First-principles data

We ran r2SCAN+rVV10 on glassy Mg–Zr–O (20 at.% Mg, 20 at.% Zr and 60 at.% O) (remark: a learned potential made the glass) and found that its c<sub>v</sub> (harmonic, 100 K) is 0.200 J/(g K), its c<sub>v</sub> (harmonic, 150 K) is 0.333 J/(g K), its c<sub>v</sub> (harmonic, 200 K) is 0.440 J/(g K), its c<sub>v</sub> (harmonic, 250 K) is 0.517 J/(g K), its c<sub>v</sub> (harmonic, 300 K) is 0.573 J/(g K) and its c<sub>v</sub> (harmonic, 400 K) is 0.643 J/(g K).
When amorphous H35C27B20N18 at 2.820 g/cm³ is calculated with r2SCAN+rVV10 (remark: a learned potential made the glass; the glass is under strong stress), the c<sub>v</sub> (harmonic, 500 K) is 1.50 J/(g K) and the c<sub>v</sub> (harmonic, 600 K) is 1.75 J/(g K).
When amorphous Bi64Ba36 oxide is calculated with r2SCAN+rVV10 (remark: a learned potential made the glass), the c<sub>v</sub> (harmonic, 100 K) is 0.148 J/(g K), the c<sub>v</sub> (harmonic, 150 K) is 0.187 J/(g K), the c<sub>v</sub> (harmonic, 200 K) is 0.214 J/(g K), the c<sub>v</sub> (harmonic, 250 K) is 0.233 J/(g K), the c<sub>v</sub> (harmonic, 300 K) is 0.245 J/(g K) and the c<sub>v</sub> (harmonic, 400 K) is 0.259 J/(g K).
We ran r2SCAN+rVV10 on amorphous Ta67Hf33 oxide (remark: a learned potential made the glass) and found that its c<sub>v</sub> (harmonic, 100 K) is 0.123 J/(g K), its c<sub>v</sub> (harmonic, 150 K) is 0.180 J/(g K), its c<sub>v</sub> (harmonic, 200 K) is 0.225 J/(g K), its c<sub>v</sub> (harmonic, 250 K) is 0.258 J/(g K), its c<sub>v</sub> (harmonic, 300 K) is 0.284 J/(g K) and its c<sub>v</sub> (harmonic, 400 K) is 0.317 J/(g K).
When Fe43Co34Ta8B15 glass (at.%) is calculated with DFT (r2SCAN) (remark: a learned potential made the glass), the c<sub>v</sub> (harmonic, 100 K) is 0.199 J/(g K), the c<sub>v</sub> (harmonic, 150 K) is 0.275 J/(g K), the c<sub>v</sub> (harmonic, 200 K) is 0.320 J/(g K), the c<sub>v</sub> (harmonic, 250 K) is 0.347 J/(g K), the c<sub>v</sub> (harmonic, 300 K) is 0.364 J/(g K) and the c<sub>v</sub> (harmonic, 400 K) is 0.384 J/(g K).
When glassy Al–Si–O–N (19.2 at.% Al, 19.2 at.% Si, 49.8 at.% O and 11.7 at.% N) is calculated with r2SCAN+rVV10 (remark: a learned potential made the glass), the c<sub>v</sub> (harmonic, 500 K) is 0.989 J/(g K) and the c<sub>v</sub> (harmonic, 600 K) is 1.05 J/(g K).
When glassy Si–Sr–Mg–O–N (32.8 at.% Si, 6.6 at.% Sr, 2.1 at.% Mg, 26.9 at.% O and 31.6 at.% N) is calculated with r2SCAN+rVV10 (remark: a learned potential made the glass), the c<sub>v</sub> (harmonic, 100 K) is 0.212 J/(g K), the c<sub>v</sub> (harmonic, 150 K) is 0.340 J/(g K), the c<sub>v</sub> (harmonic, 200 K) is 0.451 J/(g K), the c<sub>v</sub> (harmonic, 250 K) is 0.546 J/(g K), the c<sub>v</sub> (harmonic, 300 K) is 0.625 J/(g K) and the c<sub>v</sub> (harmonic, 400 K) is 0.743 J/(g K).
When glassy Si–Ge–Al–O (20.2 at.% Si, 8.2 at.% Ge, 5.8 at.% Al and 65.7 at.% O) is calculated with r2SCAN+rVV10 (remark: a learned potential made the glass), the c<sub>v</sub> (harmonic, 100 K) is 0.248 J/(g K), the c<sub>v</sub> (harmonic, 150 K) is 0.381 J/(g K), the c<sub>v</sub> (harmonic, 200 K) is 0.491 J/(g K), the c<sub>v</sub> (harmonic, 250 K) is 0.582 J/(g K), the c<sub>v</sub> (harmonic, 300 K) is 0.657 J/(g K) and the c<sub>v</sub> (harmonic, 400 K) is 0.770 J/(g K).